DFT results

α-cristobalite SiO2(101) with 4.9 single silanols per nm², reaction O-H* + Fe(acac)3 → O-Fe(acac)2* + Hacac (first ligand exchange), 1.63 nm² cell / ωB97M-V//r²SCAN+rVV10 (remark: r2SCAN+rVV10 missed its lab check on barriers; a higher saddle may lie on the way; no saddle was found) / ΔE‡ (from the adsorbed state) 0.92 eV / energetic span of the reaction path, desorption included (largest rise from any state to a later one) 0.92 eV